DFT results

amorphous InGaZnO4 cooled from the melt at 270 K/ps, Ga atom (bonded to 4 O; 2.83 Å from the defect) at interstitial H (charge -1; as a hydroxyl; nearest metals Ga at 2.3 Å, Ga at 2.8 Å, In at 3.3 Å, In at 3.3 Å and In at 3.6 Å) / LAK on r2SCAN geometries (remark: such values missed their lab check; a learned potential made the glass; metals trap two of the electrons, and in HSE06 such forms are almost never as stable as charge +1) / ⁷¹Ga NMR quadrupolar coupling parameter C_Q 31.4 MHz